Simulation summary

Cr5Fe3 (Cmmm), (010) surface, 3.9 Å film | PBEsol (remark: doubtful: the cells may be in different spin or electronic states, so their differences needn't come from the stated change) | work function φ: 4.81 eV